Calculations on Ca1 Hf1 O6 Sn1 Sr1 (F-43m, No. 216) with DFT (PBEsol) yield a density of 6.465 g/cc, a mean NN distance of 2.197 Å, a unit cell dimension a of 8.119 Å and a mean distance between the strontium site and the 12 closest atoms of 2.870 Å.

Calculations on Bi1 K1 O2 (R-3m, No. 166) with DFT (PBE) yield a density of 6.491 g/cc, a mean NN distance of 2.542 Å, a unit cell dimension a of 3.621 Å, a unit cell dimension c of 18.93 Å and a mean distance between the potassium site and the 6 closest atoms of 2.803 Å.

With r2SCAN meta-GGA, we obtain for Al3 C4 Nb2 (P6₃/mmc, No. 194) a density of 5.185 g/cc, a mean NN distance of 2.056 Å, a unit cell dimension a of 3.289 Å, a unit cell dimension c of 21.52 Å and a mean distance between the niobium site and the 6 closest atoms of 2.333 Å.

With DFT (PBE), we obtain for Hf2 N5 Nb2 Ti1 (I4mm, No. 107) a density of 10.00 g/cc, a mean NN distance of 2.178 Å, a unit cell dimension a of 3.137 Å, a unit cell dimension c of 22.29 Å and a mean distance between the titanium site and the 6 closest atoms of 2.214 Å.

With PBE+D3(BJ), we obtain for Al1 Cl2 Pd3 Zr2 (I-4m2, No. 119) a density of 6.249 g/cc, a mean NN distance of 2.588 Å, a unit cell dimension a of 3.487 Å, a unit cell dimension c of 26.21 Å and a mean distance between the zirconium site and the 6 closest atoms of 2.691 Å.

With DFT (PBE), we obtain for ordered MgS₀.₆Se₀.₄ (R3m, No. 160) a density of 2.544 g/cc, a mean NN distance of 2.488 Å, a unit cell dimension a of 4.116 Å, a unit cell dimension c of 50.13 Å and a mean distance between the magnesium site and the 4 closest atoms of 2.517 Å.

With DFT (PBE), we obtain for Ga2 Hf2 In1 N5 (R-3m, No. 166) a density of 9.058 g/cc, a mean NN distance of 2.226 Å, a unit cell dimension a of 3.185 Å, a unit cell dimension c of 42.64 Å and a mean distance between the gallium site and the 6 closest atoms of 2.201 Å.

Calculations on Cu2O (Pn-3m) (+1.5% uniaxial strain along [001]) with DFT (PBE) yield a density of 5.883 g/cc, a mean NN distance of 1.872 Å, a minimum distance from O to its nearest neighbors of 1.872 Å, a largest O–ligand distance in the first coordination shell of 1.872 Å and an average lateral strain of -0.694 %. When unstrained Cu2O (cuprite, Pn-3m) is measured, the density is 6.104 g/cm³ (299 K).

Calculations on As1 Cu6 Pt1 (Fm-3m, No. 225) with DFT (PBE) yield a density of 10.31 g/cc, a mean NN distance of 2.647 Å, a unit cell dimension a of 7.487 Å and a mean distance between the arsenic site and the 12 closest atoms of 2.647 Å.

Calculations on In2 Lu1 N4 Sc1 (Cm, No. 8) with r2SCAN meta-GGA yield a density of 8.328 g/cc, a mean NN distance of 2.294 Å, a unit cell dimension a of 10.91 Å, a b lattice parameter of 3.301 Å, a unit cell dimension c of 5.672 Å and a β (conventional cell) of 99.36 °.

Calculations on Pd3PtNi8 (C2/m) with DFT (PBEsol) yield a density of 11.38 g/cc, a mean NN distance of 2.532 Å, a unit cell dimension a of 8.816 Å, a b lattice parameter of 5.185 Å, a unit cell dimension c of 6.284 Å and a β (conventional cell) of 91.38 °.

Calculations on Ba2 Ge2 O5 S1 (Pmm2, No. 25) with DFT (PBE) yield a density of 5.476 g/cc, a mean NN distance of 2.071 Å, a unit cell dimension a of 4.159 Å, a b lattice parameter of 7.675 Å, a unit cell dimension c of 5.053 Å and a mean first-shell distance at the Ge site of 1.821 Å.

Calculations on zinc blende GeC (-2.25% biaxial strain in the (110) plane) with DFT (PBEsol) yield a density of 6.136 g/cc, a mean NN distance of 1.942 Å, a minimum distance from Ge to its nearest neighbors of 1.942 Å, a largest Ge–ligand distance in the first coordination shell of 1.963 Å and a strain along the (110) plane normal of 0.884 %.

Calculations on BAlAsSb (R3m) with DFT (PBE) yield a density of 4.596 g/cc, a mean NN distance of 2.250 Å, a unit cell dimension a of 3.883 Å, a unit cell dimension c of 19.46 Å and a mean distance between the boron site and the 4 closest atoms of 2.299 Å.

Calculations on Mn1 Ni2 Pt1 (Pmm2, No. 25) with DFT (PBEsol) yield a density of 12.38 g/cc, a mean NN distance of 2.527 Å, a unit cell dimension a of 2.696 Å, a b lattice parameter of 4.175 Å, a unit cell dimension c of 4.378 Å and a mean distance between the manganese site and the 12 closest atoms of 2.599 Å.

With DFT (PBE), we obtain for Hf1 O6 Sr2 Zr1 (P4/mmm, No. 123) a density of 6.254 g/cc, a mean NN distance of 2.245 Å, a unit cell dimension a of 5.879 Å, a unit cell dimension c of 4.156 Å and a mean distance between the hafnium site and the 6 closest atoms of 2.072 Å.